[PBEsol on HSE06 geometries] zinc-blende GaAs (space group F-43m), B on Ga's site next to a vacancy of Ga, charge -2, spin 1/2, about Cs symmetry: spin population summed over all As atoms = 0.83 electrons, spin population summed over all B atoms = 0.01 electrons, spin population summed over all Ga atoms = 0.15 electrons